First-principles data

LDA run on As2 Hf1 Mg1(10-10) slab (R-3m, no. 166), 5.5 Å slab finished: electron affinity = 4.21 eV
HSE06 run on Ge1 Ni3 (I4/mmm, no. 139) finished: theoretical band gap = 0.00 eV
r2SCAN run on bismuth tribromide (R-3, no. 148) (remark: doubtful: it includes the strain energy of another functional's geometry) finished: formation energy = -0.98 eV/atom; vs experiment: BiBr3 (P21/c): formation enthalpy -276 kJ/mol (298 K)
r2SCAN run on Ag1 Al1 Y1 (P31m, no. 157), substitutional Mg on the Ag site (MgAg) (next to 6 Al and 3 Y), sublattice concentration 1/9 finished: substitution energy = 0.83 eV
LDA run on Al7 As5 P2 (Cm, no. 8), neutral As-site vacancy (VAs) (site 3 of 5), 42-atom simulation cell (remark: doubtful: the moment doesn't fit the electron count, so bands are partly filled on this k-mesh) finished: theoretical widest gap near the Fermi level = 0.680 eV, theoretical gap between filled and empty levels = 0.000 eV
r2SCAN run on As3 La8 Pt1 Te4 (R-3m, no. 166), substitutional Br on the Te site (BrTe) (site 1 of 2), sublattice concentration 1/8 finished: lattice constant a = 8.883 Å, lattice constant c = 22.34 Å, mean distance from the doped site to its 6 nearest neighbours = 3.378 Å, change in volume per atom = -0.161 %
M06-2X run on Zr3S2Se4 (P3m1) finished: theoretical widest gap near the Fermi level = 3.400 eV, theoretical gap between filled and empty levels = 3.400 eV
GW (G₀W₀@PBEsol) run on C2 Cu2 N2 S1 Se1 (Pm, no. 6) finished: theoretical band gap = 2.92 eV
HSE06 run on Ba1 Ca1 In1 Zn1 (F-43m, no. 216), substitutional Hf on the Ca site (HfCa), sublattice concentration 1/8 (remark: doubtful) finished: substitution energy = 1.36 eV
PBEsol run on Fe2 Ga3 Pt1 U3 (P3, no. 143), substitutional Au on the Fe site (AuFe) (next to 6 Ga and 3 U), sublattice concentration 1/6 (remark: doubtful) finished: lattice constant a = 6.647 Å, lattice constant c = 4.014 Å, mean distance from the doped site to its 9 nearest neighbours = 2.737 Å, change in volume per atom = 2.840 %
r²SCAN+rVV10 run on Fe1 Ir4 Ru4(100) slab (I4/mmm, no. 139), 8.0 Å slab finished: net magnetic moment = 0.45 μB/atom
r2SCAN run on B1 Pt3 (P222_1, no. 17), neutral Pt-site vacancy (VPt) (site 2 of 3), 32-atom simulation cell finished: density of states within about 0.4 eV of the Fermi level = 0.440 states/eV per atom
PBEsol run on Fe6 Ga1 Ge1 (Amm2, no. 38) finished: volume = 11.7 Å³/atom
r²SCAN+SOC run on Ca2Pt4Ga3Al (P-4m2), neutral Pt vacancy (site 3 of 3), 30-atom cell, from the pure elements (remark: doubtful: it includes the strain energy of another functional's geometry) finished: formation energy = 2.79 eV
PBEsol run on Ni1 O4 Rb4(010) slab (C2/m, no. 12), 12.7 Å slab finished: work function = 3.46 eV
HSE06 run on Au4 Pd3(010) slab (Immm, no. 71), 9.8 Å slab finished: theoretical band gap = 0.00 eV
PBEsol run on thallous phosphate (P6_3, no. 173), substitutional Sb on the P site (SbP), sublattice concentration 1/4 finished: substitution energy = 5.00 eV
PET-MAD-S 1.6 (machine-learned potential) run on Ag1 Au1 Sc1 Y1 (F-43m, no. 216) finished: bulk modulus = 84 GPa
HSE06 run on V1 W1 (P4/nmm, no. 129) (remark: doubtful: it includes the strain energy of another functional's geometry) finished: formation energy = -0.07 eV/atom
PBEsol run on La4 Se5 Y1 (I4/m, no. 87) finished: lowest optical phonon at the zone centre (negative if imaginary) = 64.11 cm⁻¹
r2SCAN run on F5 K2 Ti1(100) slab (Immm, no. 71), 6.0 Å slab finished: largest spin moment on one atom = 0.815 μB
r2SCAN run on Cd1 Pb2 S1 Te2(11-20) slab (P-3m1, no. 164), 4.3 Å slab finished: surface energy = 0.14 J/m2
SOGGA run on Mg2 Rh2 Sr1 (P4/mbm, no. 127), neutral Sr-site vacancy (VSr), pure-element reservoirs, 30-atom supercell (remark: doubtful: it includes the strain energy of another functional's geometry) finished: formation energy = 1.43 eV
PBEsol run on Ge2 La1 Pt1 (Cmcm, no. 63) finished: density of states within about 0.4 eV of the Fermi level = 0.376 states/eV per atom
HSEsol run on SrAg5In (I-4m2), (100) surface, 7.2 Å film finished: work function = 3.97 eV
PBEsol run on Ir1 Rh1(001) slab (Pmmn, no. 59), 10.8 Å slab finished: surface energy = 2.81 J/m2
HISS run on Fe4 Ni8 Y1 (C2/m, no. 12) finished: density of states within about 0.4 eV of the Fermi level = 0.157 states/eV per atom, spin polarisation near the Fermi level = 45.92 %, largest spin moment on one atom = 3.430 μB
DD-r²SCANH run on Br2 Cl1 K1 (Cm, no. 8), substitutional Se on the Br site (SeBr) (3-fold site), sublattice concentration 1/16 finished: theoretical gap between filled and empty levels = 3.162 eV, net spin moment of the cell = 1 μB, largest spin moment on one atom = 0.499 μB
TASK run on In1 S2 Sc1(11-20) slab (R-3m, no. 166), 7.4 Å slab finished: ionization energy = 4.81 eV
TM run on Bi1 In1 Sn1(11-20) slab (P3m1, no. 156), 6.8 Å slab finished: work function = 3.87 eV
optB88-vdW run on S3 Se4 Sn4 Te1 (R3m, no. 160), neutral S-site vacancy (VS), pure-element reservoirs, 24-atom supercell (remark: doubtful: it includes the strain energy of another functional's geometry) finished: formation energy = 1.39 eV
r²SCAN+rVV10 run on Ge6 Se7 Sn2 Te1 (Pm, no. 6), neutral interstitial Te (Te_i), pure-element reservoirs, 32-atom supercell finished: formation energy = 1.99 eV